Calculated properties

- clean Ru(0001) surface, N atom (bonded to 2 C and Si, and to Ru of the surface) of intact adsorbed trimethyl(pyrrolidino)silane, coverage 0.99 per nm²: PBEsol ΔSCF on r2SCAN+rVV10 geometries (remark: not checked against measurements) core-level N 1s binding-energy shift (relative to N bonded to 2 C and Si in gaseous SiMe3(NC4H8), after adding the adsorbate-free surface's work function) 0.81 eV
- OH-terminated α-cristobalite SiO₂(101) bearing 4.9 single Si–OH groups per square nanometer, N atom (bonded to 2 C and Ga) of intact adsorbed Ga(NMe2)3, coverage 0.61 per nm²: HSE06 ΔSCF on r2SCAN+rVV10 geometries (remark: not checked against measurements; at best metastable, as a reacted form is lower) core-level N 1s binding-energy shift (relative to N bonded to 2 C and Ga in gaseous Ga(NMe2)3) 0.13 eV
- β-Si₃N₄(0001) (6.0 NH₂/nm², 6.0 NH/nm²), N atom (in C2H7NSi; bonded to 2 C and Si) of the adsorbed product of the step N-H* + N-SiH(NMe2)2* → (N)2SiH(NMe2)* + HNMe2 (earlier: SiH(NMe2)3 binds at N-H and loses NMe2 as HNMe2), coverage 0.67 per nm²: HSE06 ΔSCF on r2SCAN+rVV10 geometries (remark: not checked against measurements; the product may have lower forms) N 1s XPS chemical shift vs. gas-phase SiH[N(CH3)2]3 (N bonded to 2 C and Si) -1.38 eV
- wurtzite aluminium nitride (P6₃mc), Hf-for-Al substitution, charge +1, atom: N with 3 Al at 1.91 Å and 1 Hf at 2.05 Å, 2.0 Å from the defect: PBEsol ΔSCF on r2SCAN geometries (remark: such values missed their lab check) EB(N 1s) − EB(N 1s, perfect crystal) 0.75 eV
- HfO₂(-111) (monoclinic, clean surface), N atom (bonded to 2 C and Hf; one of 2 alike) of intact adsorbed Hf(NMe2)4, coverage 0.76 per nm²: r2SCAN ΔSCF on r2SCAN+rVV10 geometries (remark: not checked against measurements) core-level shift (CLS) of N 1s referenced to the N atom with 2 C and one Hf as nearest neighbors in an isolated Hf(NMe2)4 molecule -0.59 eV, initial-state N 1s binding energy shift (vs. N bound to 2 C and Hf in gaseous TDMAH) 0.35 eV, final-state (FS) term of the N 1s CLS vs. N coordinated by 2 C and Hf in a free TDMAH molecule -0.94 eV
- clean Cu(111) surface, N atom (bonded to N and 2 C, and to Cu of the surface) of intact adsorbed Me2NNH2, coverage 1.14 per nm²: r2SCAN ΔSCF on r2SCAN+rVV10 geometries (remark: not checked against measurements; the hole is probably overscreened in this small cell) core-level N 1s binding-energy shift (relative to N bonded to N and 2 C in gaseous Me2NNH2, after adding the adsorbate-free surface's work function) 0.40 eV, final-state (screening) part of the N 1s shift (relative to N bonded to N and 2 C in gaseous Me2NNH2, after adding the adsorbate-free surface's work function) -2.70 eV
- silicon (100) surface (2×1) whose dimers each carry one hydrogen atom and one OH group, with all the groups on the same side of the row, N atom (in C2H6N; bonded to 2 C, and to Si of the surface) of reacted Sn(NMe2)4 (split into C6H19N3Sn (with H from the slab, on Si) and C2H6N (on Si)), coverage 0.85 per nm²: r2SCAN ΔSCF on r2SCAN+rVV10 geometries (remark: not checked against measurements; other products may be lower) XPS chemical shift of N 1s relative to nitrogen bonded to 2 C and Sn in gaseous tetrakis(dimethylamino)tin -0.42 eV, N 1s BE shift (initial-state only, vs. N bound to 2 C and Sn in TDMASn gas) 0.78 eV, final-state (screening) part of the N 1s shift (relative to N bonded to 2 C and Sn in gaseous Sn(NMe2)4) -1.20 eV
- clean TiN(100) surface, N atom (bonded to 2 H, and to Ti of the surface) of intact adsorbed NH2, coverage 0.86 per nm²: PBEsol ΔSCF on r2SCAN+rVV10 geometries (remark: not checked against measurements; the hole is probably overscreened in this small cell) nitrogen 1s core-electron binding energy shift (ΔCEBE) from N bonded to 3 H in gaseous NH₃, after addition of the work function of the surface without adsorbate -4.97 eV